1. orthorhombic Bi₂Se₃, substitutional Zr impurity at the Bi site, on the 4c site with fractional coordinates (0.01, 0.25, 0.17): r²SCAN+rVV10 with HSE06 band edges trap level E_t − E_v (1+/0) 1.53 eV, trap depth E_c − E_t (1+/0) 0.00 eV
2. Ga3AlSb4 in P-43m, (210) surface, ending in half a plane of Sb over GaAl, from the bulk band edges: r²SCAN+rVV10 EA 3.90 eV
3. Y₄Al₂O₉ in P2₁/c, substitutional N impurity at the O site, reduced coordinates (0.43, 0.24, 0.62), position 4e: r²SCAN with HSE06 band edges PL FWHM (300 K, electron capture, initial charge 0) 0.76 eV
4. Ca₃Ga₃Al₂ in Cmcm, (100) surface, terminated by Ca₃Ga₃Al₂ over Ca₃Ga₃Al₂: r2SCAN azimuthally averaged tensile surface stress 0.8 N/m
5. ZrGeO4 in I41/a, Zr vacancy, in the growth that favours it most: r²SCAN with HSE06 band edges (remark: further charges may be stable) E_form at the VBM (q = +3) 4.74 eV, E_form at the VBM (q = +2) 5.80 eV, E_form at the VBM (q = +1) 6.82 eV, E_form at the VBM (q = 0) 8.14 eV, E_form at the VBM (q = -1) 10.43 eV, E_form at the VBM (q = -2) 12.04 eV
6. Ag2Al2Se3S in C2, Co on Al's site: DD-RSH-CAM trap level E_t − E_v (0/1-) 0.40 eV, trap depth E_c − E_t (0/1-) 2.72 eV
7. Zr₅GaSn₃ in P6₃/mcm, Ga/Sn site exchange, charge: 0: r2SCAN defect formation energy E_form of a closely spaced antisite pair 1.13 eV
8. Pd₃B in Pnma, dilute substitutional O impurity at the B site: r2SCAN (remark: with a chemical potential of -0.56 eV for the replaced atom) solution energy relative to the elemental solute 0.34 eV
9. chalcopyrite MgSiAs₂ in I4̄2d, (101) surface, terminated by half a layer of As over Mg, from the bulk band edges: HSE06 EA 3.20 eV
10. Be5Te3Se2 in I-4m2, interstitial Te: r²SCAN with HSE06 band edges (remark: further charges may be stable) unpaired electron count at charge +2 0.00, unpaired electron count at charge 0 0.00, unpaired electron count at charge -1 1
11. Fe3Ni2Pd in Cmmm, (010) surface, ending in FePd over FeNi: r2SCAN work function 4.58 eV
12. NaAg₂RuBr₈ in P2/m: r²SCAN+rVV10 single-layer thickness (outermost atoms, center to center) 3.17 Å, layer-to-layer distance in the crystal 5.91 Å, shortest interlayer contact 3.55 Å
13. La7Mo7O30 in R-3, (10-10) surface, ending in 2 O (out of 5 O) over 2 O (out of 3 O), La (out of LaO), LaO, Mo, Mo (out of MoO), O, O (out of MoO), O (out of LaO), O, O (out of 3 O), 2 O, 3 O (out of 5 O) and LaMo: r²SCAN+U change in distance of the outermost O atoms from the slab midplane on relaxation -0.10 Å
14. CuInZrSe₃ in Cmcm, substitutional F impurity at the Se site, 8f site at (0, 0.37, 0.05), most favorable growth conditions for the defect: r²SCAN with HSE06 band edges formation energy ΔE_f with the Fermi level at the center of the bandgap 1.02 eV
15. Y0.5Mg0.5B2 in P6/mmm, random alloy: r2SCAN formation energy from the elements -0.38 eV atom⁻¹
16. Cr3Si-type Nb₃Al, neutral vacancy on the Nb sublattice, niobium chemical potential at its upper limit: r2SCAN unrelaxed defect formation energy 2.45 eV, total magnetic moment change ΔM 0.0 μB
17. Sr₆Al₇O₁₆F in I4̄2d, substitutional La impurity at the Sr site, Wyckoff position 8c at (0, 0, 0.3), growth conditions giving the defect its lowest formation energy: r²SCAN with HSE06 band edges (remark: further charges may be stable) formation energy ΔE_f with the Fermi level at the center of the bandgap -1.36 eV
18. BaOs₂P₂ in I4/mmm, (103) surface, terminated by Os over P: r2SCAN azimuthally averaged tensile surface stress 1.1 N/m
19. Gd₀.₂₅Er₀.₇₅VO₄ in I4₁/amd, statistically disordered mixed crystal: HSE06 (remark: 4f levels left out) calculated band-gap energy 4.48 eV
20. AlTi₄N₃ in P6₃/mmc, neutral vacancy on the Al sublattice, aluminum chemical potential at its upper limit: r2SCAN unrelaxed defect formation energy 3.49 eV, total magnetic moment change ΔM 0.0 μB
21. AlCrF₆ in R3̄, (0001) surface, terminated by half a layer of Cr over 3 F, from the bulk band edges: HSE06 EA 5.03 eV
22. Rh₇Bi₄S₄ in C2/m, S vacancy hopping, path: the easiest: r²SCAN on a learned potential's paths activation barrier for hopping 2.80 eV
23. ternary skutterudite Rh₂Ge₃Se₃ in R3̄, (011̄2) surface, terminated by Se over Ge, from the bulk band edges: r2SCAN EA 4.16 eV
24. La4SiO8 in Pnma, O vacancy, site 8d at 0.0 0.51 0.26, in the growth that favours it most: r²SCAN with HSE06 band edges E_form at the VBM (q = +2) -6.61 eV, E_form at the VBM (q = +1) -2.80 eV, E_form at the VBM (q = 0) 1.88 eV, E_form at the VBM (q = -1) 6.73 eV, E_form at the VBM (q = -2) 12.14 eV